First-principles data

V₄O₅(PO₄)₂ [P1, triclinic] / r²SCAN+U / E_FM − E_min (minimum over collinear and non-collinear orders): 0.0 meV per magnetic atom